{"formula": "Ta2Nb2TiC5", "sg": "R3m", "case": "Zr substituting for Nb (site 2 of 2), 1 in 8", "xc": "SG4", "remark": "doubtful: it includes the strain energy of another functional's geometry", "substitutional energy [eV]": -0.4}
{"formula": "MgCd5Se2Te4", "sg": "P3m1", "case": "Sb substituting for Te (site 3 of 4), 1 in 12", "xc": "optB88-vdW", "remark": "doubtful: it includes the strain energy of another functional's geometry", "substitutional energy [eV]": 2.1}
{"formula": "Ag2BGaO4", "sg": "I-4, tetragonal", "case": "substitutional zinc impurity at the gallium site, sublattice concentration 1/5", "xc": "r²SCAN+D3(BJ)-ATM", "substitutional energy [eV]": 2.3}
{"formula": "AlAs6In6Sb", "sg": "Cm, monoclinic", "case": "substitutional tin impurity at the arsenic site (site 2 of 6), sublattice concentration 1/18", "xc": "DFT (PBEsol)", "substitutional energy [eV]": 1.2}